DFT results

| compound | case | functional | remark | v<sub>L</sub> along c at constant D [km/s] |
|---|---|---|---|---|
| wurtzite AlN with Be on 25% of the cation sites and Ti on 25% of the cation sites | stress-free, one quasi-random Al24Be12Ti12N48 cell | DFT-LDA | linear only in small strains | 8.59 |
| Al<sub>0.83</sub>Sc<sub>0.17</sub>N (wurtzite), Gd content 12.5% of cation sites | zero stress, one Al<sub>34</sub>Sc<sub>8</sub>Gd<sub>6</sub>N<sub>48</sub> special quasirandom structure (SQS) | DFT (PBEsol) | - | 7.80 |
| wurtzite AlN with Sr on 8.33% of the cation sites and Sn on 8.33% of the cation sites | stress-free, one quasi-random Al40Sr4Sn4N48 cell | HSE06 hybrid DFT | - | 9.21 |
| wurtzite GaN co-doped with Mg (8.33% of cation sites) and Nb (4.17% of cation sites) | zero stress, one Ga<sub>42</sub>Mg<sub>4</sub>Nb<sub>2</sub>N<sub>48</sub> special quasirandom structure (SQS) | HSE06 hybrid DFT | not checked against measurements | 7.89 |
| ZnO (wurtzite), Mg content 16.7% of cation sites | (0001) film, +3% epitaxial strain, one Zn<sub>40</sub>Mg<sub>8</sub>O<sub>48</sub> SQS supercell | r²SCAN+rVV10 | not checked against measurements | 5.98 |
| wurtzite GaN with La on 16.7% of the cation sites | stress-free, one quasi-random Ga40La8N48 cell | DFT-LDA | not checked against measurements | 6.79 |
| wurtzite ZnO with Li on 8.33% of the cation sites and In on 8.33% of the cation sites | stress-free, one quasi-random Zn40Li4In4O48 cell | r2SCAN meta-GGA | not checked against measurements | 5.71 |
| Zn,O-codoped wurtzite Al<sub>0.75</sub>Sc<sub>0.25</sub>N with 2.08% of the cation sites occupied by Zn and 2.08% of the anion sites by O | zero stress, one Al<sub>35</sub>Sc<sub>12</sub>ZnN<sub>47</sub>O special quasirandom structure (SQS) | HSE06 hybrid DFT | - | 9.29 |